Calculated properties

formula; space group; system; method; result; lab value
Th-Tl compound ThTl3; Pm-3m; -; r2SCAN; "theoretical density 12.66 g/cm^3; E_compound − E_competing phases -62 meV per atom; Fermi-level density of states 0.62 per eV per atom"; density 13.11 g/cm³ (L12, 298 K, X-ray powder diffraction)
Li2HgO2 (lithium mercury oxide); I4/mmm; -; r2SCAN; "theoretical density 5.86 g/cm^3; E_compound − E_competing phases -128 meV per atom; E_coh 3.34 eV/atom"; -
MnF2 (manganese fluoride); P-3m1; -; r²SCAN+U; "theoretical density 3.95 g/cm^3; E_compound − E_competing phases 56 meV per atom"; MnF2 (rutile, P42/mnm): density 3.926 g/cm³ (293 K, bulk density)
VFe2BeB4 (vanadium iron beryllium boride); Pmmm; -; PBE; "theoretical density 5.59 g/cm^3; E_compound − E_competing phases 7 meV per atom; E_coh 5.98 eV/atom; Fermi-level density of states 0.35 per eV per atom"; -
Sc-Nb-Co compound ScNbCo4; F-43m; -; LDA; "theoretical density 8.55 g/cm^3; Fermi-level density of states 1.23 per eV per atom"; -
CsAgWO4; I-4; -; r²SCAN+rVV10; "theoretical density 5.48 g/cm^3; E_coh 5.26 eV/atom"; -
HoTi2B6 (holmium titanium boride); P6/mmm; -; PBE; "theoretical density 6.29 g/cm^3; E_compound − E_competing phases 12 meV per atom; Fermi-level density of states 0.19 per eV per atom"; -
Ag3PSe4; Pmn2_1; -; r2SCAN; "theoretical density 5.71 g/cm^3; E_compound − E_competing phases 2 meV per atom; E_coh 2.92 eV/atom"; -
NaY(CN2)2; C2/m; -; r2SCAN; "theoretical density 2.80 g/cm^3; E_coh 5.81 eV/atom"; -
Tl4SnSe3S; Cc; -; r²SCAN+rVV10; "theoretical density 7.35 g/cm^3; E_compound − E_competing phases 12 meV per atom; E_coh 3.15 eV/atom"; -
Li2(N3)Cl; C222; -; PBE; "theoretical density 1.23 g/cm^3; E_coh 4.09 eV/atom"; -
LiIrH8; I-4; -; r²SCAN+D4; "theoretical density 3.96 g/cm^3; E_compound − E_competing phases 64 meV per atom"; -
Mo2RuH2 (molybdenum ruthenium hydride); P3m1; -; r2SCAN; "theoretical density 10.11 g/cm^3; E_compound − E_competing phases 15 meV per atom; E_coh 4.44 eV/atom; Fermi-level density of states 0.45 per eV per atom"; -
KNiCoF6 (potassium nickel cobalt fluoride); P2/m; -; r²SCAN+U; "theoretical density 3.72 g/cm^3; E_compound − E_competing phases 41 meV per atom"; -
HfSnCl6 (hafnium tin chloride); R-3; -; r²SCAN+rVV10; "theoretical density 3.96 g/cm^3; E_compound − E_competing phases 14 meV per atom; E_coh 4.05 eV/atom"; -
RbCa2InI6 (rubidium calcium indium iodide); P2_1/m; -; r²SCAN+rVV10; "theoretical density 4.32 g/cm^3; E_compound − E_competing phases 9 meV per atom; E_coh 3.22 eV/atom"; -
Li-Ba-Zn compound LiBa3Zn5; Fdd2; -; r2SCAN; "theoretical density 4.69 g/cm^3; E_coh 1.83 eV/atom; Fermi-level density of states 0.799 per eV per atom"; -
NaLaTc2O6 (sodium lanthanum technetium oxide); Pmn2_1; -; r²SCAN+rVV10; "theoretical density 6.37 g/cm^3; E_compound − E_competing phases -36 meV per atom; E_coh 5.92 eV/atom"; -
NiAs-type TiSe; -; -; r2SCAN; "theoretical density 5.83 g/cm^3; E_compound − E_competing phases 34 meV per atom; E_coh 4.85 eV/atom; Fermi-level density of states 0.56 per eV per atom"; -
SrCr2O7; Cmme; no spin; r2SCAN; "theoretical density 3.12 g/cm^3; E_coh 5.05 eV/atom"; -
CuVF7; Imma; -; r²SCAN+U; theoretical density 3.23 g/cm^3; -
LiTl2O2F3; P-3m1; -; r²SCAN+rVV10; "theoretical density 5.78 g/cm^3; E_compound − E_competing phases 336 meV per atom; E_coh 3.39 eV/atom"; -
Rb3LuBr6 (rubidium lutetium bromide); P2_1/c; -; r²SCAN+rVV10; "theoretical density 4.07 g/cm^3; E_coh 3.65 eV/atom"; -
CeB8 (cerium boride); R-3m; -; PBE; "theoretical density 5.10 g/cm^3; E_compound − E_competing phases 239 meV per atom; E_coh 6.20 eV/atom; Fermi-level density of states 0.23 per eV per atom"; -
Rb3CuSnO5 (rubidium copper tin oxide); P2_1/m; -; r²SCAN+rVV10; "theoretical density 4.57 g/cm^3; E_compound − E_competing phases 22 meV per atom; E_coh 3.97 eV/atom"; -
(H3O)UO2(PO4); P2_1; -; r²SCAN+rVV10; "theoretical density 4.19 g/cm^3; E_compound − E_competing phases -22 meV per atom; E_coh 5.24 eV/atom"; -
NaAgF4 (sodium silver fluoride); I4/mcm; -; PBE; "theoretical density 3.97 g/cm^3; E_compound − E_competing phases -128 meV per atom; E_coh 3.08 eV/atom"; density 4.23 g/cm³ (KBrF4 type, powder, X-ray density)
CsIn3O5 (cesium indium oxide); Pnma; -; r2SCAN; "theoretical density 6.55 g/cm^3; E_compound − E_competing phases -23 meV per atom"; -
layered LiTiO2; -; without spin polarization; r2SCAN; "theoretical density 4.02 g/cm^3; E_coh 5.82 eV/atom; Fermi-level density of states 0.413 per eV per atom"; LiTiO2 (Fm-3m): density 3.8 g/cm³ (powder, cubic, disordered Li and Ti)
K2AgSb (potassium silver antimonide); Cmcm; -; r²SCAN+rVV10; "theoretical density 3.83 g/cm^3; E_compound − E_competing phases -25 meV per atom; E_coh 2.43 eV/atom"; -
Sr3Au3Sb4 (strontium gold antimonide); I-43d; -; PBE; "theoretical density 7.85 g/cm^3; E_compound − E_competing phases 121 meV per atom; E_coh 3.16 eV/atom; Fermi-level density of states 0.91 per eV per atom"; -
Ni-Cu compound NiCu2; Immm; -; r2SCAN; "theoretical density 9.32 g/cm^3; E_compound − E_competing phases 44 meV per atom; E_coh 4.10 eV/atom; Fermi-level density of states 0.52 per eV per atom"; -